According to r2SCAN molecular dynamics, the recoil ejection of SiF3 from the surface of Si(111) with an on-top H monolayer (one per top Si) plus an additional 5.2 HF per nm² (SiF3 group with 1 Si–Si back-bond and its Si at 1.13 Å below the outermost atom, launched as a whole with 6.271 eV along the outward normal, 1.15 nm² surface cell, T = 0 K, single trajectory) has a magnetization integrated over the atomic spheres of the SiF3 at 146.8 fs of 0.00 μB and a magnetization integrated over the atomic spheres of the SiF3 at 191.8 fs of 0.02 μB.